Simulation summary

HSE06 on r²SCAN geometries run on a-InGaZnO4 (low density, 5.53 g/cc), Zn atom (bonded to 4 O at 1.88 to 2.13 Å), defect-free, melt-quenched sample 2 (remark: such values missed their lab check; a learned potential made the glass) finished: C_Q(⁶⁷Zn) = 30.0 MHz
ωB97M-V//r²SCAN+rVV10 run on AlCl3 on the (101) surface of α-cristobalite SiO2 carrying 4.9 OCH3 groups per nm², molecularly adsorbed at 0.61 per nm² (remark: not checked against measurements; counts from the monomer, though the vapour can be largely dimers; at best metastable, as a reacted form is lower in r2SCAN+rVV10) finished: E_slab+ads − E_slab − E_ads,free = -1.70 eV